Simulation summary

an adlayer of NO on Al/Cu-terminated θ-CuAl2(101), 1.41 nm² cell / rev-vdW-DF2 (remark: not checked against measurements; the surface itself rearranges) / integral adsorption energy per adsorbate at 4.3 nm⁻² (negative if bound) -2.93 eV / integral adsorption energy per adsorbate at 5.7 nm⁻² (negative if bound) -2.83 eV
adlayer of dmbd on Al/Ru-terminated RuAl(110), 1.77 nm² cell, dmbd: 2,3-dimethylbutadiene / RPBE//rev-vdW-DF2 (remark: not checked against measurements) / integral adsorption energy per adsorbate at 0.6 nm⁻² (negative if bound) -0.78 eV / integral adsorption energy per adsorbate at 1.1 nm⁻² (negative if bound) -0.76 eV / integral adsorption energy per adsorbate at 1.7 nm⁻² (negative if bound) -0.60 eV / integral adsorption energy per adsorbate at 2.3 nm⁻² (negative if bound) -0.48 eV / integral adsorption energy per adsorbate at 3.9 nm⁻² (negative if bound) 0.95 eV
an adlayer of chd on Rh(100), 1.16 nm² cell, chd: 1,3-cyclohexadiene / RPBE//rev-vdW-DF2 (remark: not checked against measurements; lies above a mixture of thinner and denser layers in rev-vdW-DF2) / integral adsorption energy per adsorbate at 2.6 nm⁻² (negative if bound) -0.27 eV